{"compound": "monoclinic indium tin selenide In2SnSe4", "space_group": "C2/m", "method": "r2SCAN+rVV10", "V/N [Å^3/atom]": 26.9}
{"compound": "Ga2Te5", "space_group": "Cmc21", "method": "r2SCAN+rVV10", "per-atom electron population of the occupied Ga(4s) states": 1.2, "centre of gravity of the occupied Ga 4s states with respect to the top of the valence band [eV]": -6.82, "per-atom electron population of the occupied Ga(4p) states": 1.8, "per-atom electron population of the occupied Te(5s) states": 1.8, "centre of gravity of the occupied Te 5s states with respect to the top of the valence band [eV]": -10.87, "per-atom electron population of the occupied Te(5p) states": 4.1}
{"compound": "orthorhombic iridium copper boride Ir2CuB", "space_group": "Cmcm", "method": "r2SCAN", "V/N [Å^3/atom]": 11.8}
{"compound": "Ho2O7Ru2 pyrochlore", "method": "r2SCAN", "remark": "4f levels left out; 4f moments left out", "band gap pressure coefficient [meV/GPa]": -3.7, "calculated bandgap volume deformation potential αV [eV]": 0.80, "calculated hydrostatic deformation potential of the lowest direct gap (dE/d ln V) [eV]": 0.80, "volume dependence of the magnetic moment, ∂ln m/∂ln V": 0.38, "bulk modulus (K) [GPa]": 215}
{"compound": "orthorhombic V3Ru intermetallic", "space_group": "Cmcm", "method": "r2SCAN", "wavelength of the dip in R(λ) [nm]": 480, "reflectivity at the bottom of the spectral dip [%]": 57}
{"compound": "triclinic Rb2UO2Cl4·2H2O", "space_group": "P-1", "method": "r2SCAN shifted to the HSE06 gap+SOC", "refractive index along the a axis at 589 nm": 1.64, "index of refraction at 50° to the b-axis for a wavelength of 589 nm": 1.65, "n (λ = 589 nm, E at 37° to c)": 1.67}
{"compound": "tetragonal potassium zinc titanium selenide K2ZnTiSe4", "space_group": "I-4", "method": "r2SCAN+rVV10 shifted to the HSE06 gap", "refractive index in the long-wavelength limit": 2.33, "electronic contribution to the dielectric constant": 5.42, "index of refraction n for 589 nm light": 2.61, "long-wavelength birefringence": 0.170, "birefringence value (Δn) at λ = 589 nm": 0.176, "absorption threshold for vertical transitions at α = 1 μm⁻¹ [eV]": 2.50}
{"compound": "tetragonal FOY", "method": "r2SCAN", "valence-band hole effective mass within the ab plane [mₑ]": 1.3, "m*h,∥c [mₑ]": 39}
{"compound": "trigonal potassium strontium neptunium bromide KSrNpBr6", "space_group": "P-31c", "method": "HSE06", "calculated minimum direct band gap [eV]": 3.80}
{"compound": "tetragonal barium zinc germanide BaZn2Ge2", "space_group": "I4/mmm", "method": "r2SCAN", "unscreened Drude plasma frequency ħω_p [eV]": 6.21, "smallest eigenvalue of the unscreened plasma frequency tensor [eV]": 4.07, "lowest-energy plasmon [eV]": 11.78, "LSPR quality factor −ε′/ε″ (λ = 633 nm)": 0.34, "solar absorptivity of the opaque material [%]": 36, "visible light transmission (VLT) through a 10 nm film [%]": 34}
{"compound": "trigonal potassium zirconium vanadium oxide K2ZrV2O8", "space_group": "P-3", "method": "r2SCAN shifted to the HSE06 gap", "refractive index at 589 nm (E ⊥ c)": 1.84, "RI at 589 nm (along c)": 1.88}
{"compound": "orthorhombic rubidium thallium oxide Rb3TlO2", "space_group": "Pmmn", "method": "r2SCAN+rVV10", "B/G ratio": 1.95, "speed of sound (longitudinal) [km/s]": 2.48, "shear sound velocity [km/s]": 1.37, "mean sound speed [km/s]": 1.53, "TD [K]": 152, "minimum lattice thermal conductivity κ_min [W/(m K)]": 0.32}
{"compound": "Sr2Cu5F14", "space_group": "C2/c", "method": "r2SCAN", "elastic constant C44 [GPa]": 27.2, "elastic constant C55 [GPa]": 20.7, "elastic constant C66 [GPa]": 1.5, "elastic constant C15 [GPa]": -5.7, "elastic constant C25 [GPa]": -7.2, "elastic constant C35 [GPa]": 5.5}
{"compound": "monoclinic Er3Cu4Sn4 intermetallic", "space_group": "C2/m", "method": "r2SCAN", "wavelength of the dip in R(λ) [nm]": 600, "reflectivity at the bottom of the spectral dip [%]": 47}
{"compound": "LiTiO(PO4)", "space_group": "P-1", "method": "r2SCAN", "nearest-neighbour bond length d(P–O) [Å]": 1.53, "nearest-neighbour bond length d(Ti–O) [Å]": 1.74, "nearest-neighbour bond length d(Li–O) [Å]": 1.92}
{"compound": "Cu2NiAsO6", "space_group": "C2/c", "method": "r2SCAN+U", "hull distance [meV atom⁻¹]": 92, "density [g/cm3]": 5.97}